Simulation summary

compound; space group; functional; average Bader charge of C [e]; average Bader charge of H [e]; average Bader charge of O [e]; average Bader charge of S [e]
C16H10O2S; P-1, No. 2; r2SCAN+rVV10; 0.08; 0.09; -1.16; 0.22